DFT results

At the HSE level, an interstitial Ar atom in α-Si3N4 (P31c) shows an Ar–N nearest-neighbour bond length for charge -2 of 2.58 angstrom.